Computed values

* tetragonal La2EuTe4 (I-42d, #122): PBE+U largest spin moment on one atom 6.740 μB
* tetragonal TaTiO4 (P-421m, #113), -1.5% biaxial strain in the (001) plane: hybrid DFT (HSE06) largest spin moment on one atom 0.864 μB
* rhombohedral NiCo3Li4O8 (R-3m, #166): DFT (PBEsol) (remark: doubtful) largest spin moment on one atom 0.822 μB
* tetragonal V2SrNa2O7 (I4/mmm, #139): DFT (r2SCAN) largest spin moment on one atom 0.000 μB